Calculated properties

| compound | case | method | remark | result |
|---|---|---|---|---|
| OH-terminated amorphous Al₂O₃ (7.2 OH nm⁻²) | reaction O-H* + SiMe2(C2H4CF3)(NMe2) → O-SiMe2(C2H4CF3)* + HNMe2 (SiMe2(C2H4CF3)(NMe2) = (dimethylamino)dimethyl(3,3,3-trifluoropropyl)silane), 1.11 nm² supercell | ωB97M-V//r2SCAN+rVV10 | not checked against measurements; one patch of a glass that a learned potential made; the slab has a lower form | overall energy change of reaction from isolated reactants to isolated products -1.32 eV |
| bare (111) face of copper | reaction Hf(MeCp)2Me(OMe) → Hf(MeCp)2(OMe)* + Me* (Hf(MeCp)2Me(OMe) = methoxo(methyl)bis(methylcyclopentadienyl)hafnium) at a full inhibitor layer of 3-hexyne (bound by hexyne → C6H9* + ½ H2; 2.7 per nm²), 1.48 nm² supercell | optB88-vdW//r2SCAN+rVV10 | not checked against measurements; a product has no bond to the surface, and might desorb; the inhibitors move aside, over an unknown barrier | ΔE_rxn (separated reactants → adsorbed products) 0.71 eV |
| CH₂F₂* dissociation to CHF₂* + H* at the (111) surface of rhodium | - | rev-vdW-DF2 | not checked against measurements | surface reaction energy ΔE, each adsorbate in its own cell -0.25 eV |
| CH₂* → CH* + H* on the Ni/Si-terminated NiSi(010) surface (lattice parameters b < a < c) | - | r2SCAN+rVV10//rev-vdW-DF2 | not checked against measurements | surface reaction energy ΔE, each adsorbate in its own cell 0.13 eV |
| CH₃NC(CH)O* + O* → CH₃NC(C)O* + OH* on Ru(101̄1) | - | optB88-vdW//rev-vdW-DF2 | not checked against measurements | surface reaction energy ΔE, each adsorbate in its own cell 0.32 eV |
| Hf(NH₂)Cl₄(a) → HfCl₄(a) + NH₂(a), HfN(100), Hf/N termination | - | optB88-vdW//rev-vdW-DF2 | this method puts whole depositions too far uphill; the program warned about an electronic state | surface reaction energy ΔE, each adsorbate in its own cell 0.19 eV |
| the reaction MoOCl3* + Si(CH3)3* → MoOCl2* + SiCl(CH3)3* on Mo(110) | - | rev-vdW-DF2 | this method puts whole depositions too far uphill | surface reaction energy ΔE, each adsorbate in its own cell 1.27 eV |
| H atom transfer from adsorbed CNH to the Si-terminated (112) surface of tetragonal MoSi₂, leaving CN* | - | RPBE//rev-vdW-DF2 | not checked against measurements | surface reaction energy ΔE, each adsorbate in its own cell -0.63 eV |
| bare (110) face of tungsten | reaction [C2H5O]* + MoCl5 → Cl* + [C2H5O]MoCl4 at a full inhibitor layer of ethanol (bound by EtOH → C2H5O* + ½ H2; 6.7 per nm²), 1.48 nm² supercell | optB88-vdW//r2SCAN+rVV10 | not checked against measurements; other bonds change too; the separated products may be too high | overall energy change of reaction from isolated reactants to isolated products -0.45 eV |
| elementary step SiI₃OCH(CH₃)₂* + * → SiI₂OCH(CH₃)₂* + I* on C54-TiSi₂(111) with Si termination | - | r2SCAN+rVV10//rev-vdW-DF2 | not checked against measurements | surface reaction energy ΔE, each adsorbate in its own cell -1.21 eV |
| bond scission in Mo(HI)(NH)* to give Mo(NH)* and HI* on a β-Mo₂N(001) slab terminated by Mo and N atoms | - | rev-vdW-DF2 | this method puts whole depositions too far uphill; the program warned about an electronic state | surface reaction energy ΔE, each adsorbate in its own cell 0.16 eV |
| amorphous SiO2 with 4.1 OH per nm² | reaction [C11H19O2]* + Mo(CO)6 → [C11H19O2]Mo(CO)5* + CO at a full inhibitor layer of 2,2,6,6-tetramethyl-3,5-heptanedione (enol) (bound by Hthd + OH* → C11H19O2* + H2O; 1.4 per nm²), less one molecule per cell,, 1.45 nm² cell | ωB97M-V//r2SCAN+rVV10 | not checked against measurements; one patch of a glass that a learned potential made; other bonds change too; the slab has a lower form | ΔE_rxn (separated reactants → adsorbed products) 0.86 eV; overall energy change of reaction from isolated reactants to isolated products 1.12 eV |
| *CH₃C(C)CH₂ → *CH₃C(C)CH + *H on the Al/Ni-terminated NiAl(110) facet | - | r2SCAN+rVV10//rev-vdW-DF2 | not checked against measurements | surface reaction energy ΔE, each adsorbate in its own cell 0.13 eV |
| reaction Sc(Me-amd)* → Sc* + Me-amd* on Al/Sc-terminated Al3Sc(111) | Me-amd: N,N'-dimethylacetamidinate | r2SCAN+rVV10//rev-vdW-DF2 | this method puts whole depositions too far uphill | surface reaction energy ΔE, each adsorbate in its own cell 1.11 eV |
| native oxide of molybdenum, modeled as amorphous MoO₃ with 4.1 OH per nm² | reaction O-H* + Hf(OtBu)4 → O-Hf(OtBu)3* + tBuOH (Hf(OtBu)4 = tetrakis(tert-butoxo)hafnium), 1.46 nm² supercell | optB88-vdW//r2SCAN+rVV10 | not checked against measurements; one patch of a glass that a learned potential made | ΔE_rxn (separated reactants → adsorbed products) -2.19 eV |
| clean (100)-oriented TiN surface | reaction [C6H5N]H* + Mo(NtBu)2(NMe2)2 → [C6H5N]Mo(NtBu)2(NMe2)* + HNMe2 (Mo(NtBu)2(NMe2)2 = bis(tert-butylimido)bis(dimethylamido)molybdenum) at a full inhibitor layer of aniline (bound by aniline → C6H6N* + ½ H2; 4.5 per nm²), less one molecule per cell,, 1.78 nm² supercell | r2SCAN+rVV10 | not checked against measurements | overall energy change of reaction from isolated reactants to isolated products 1.54 eV |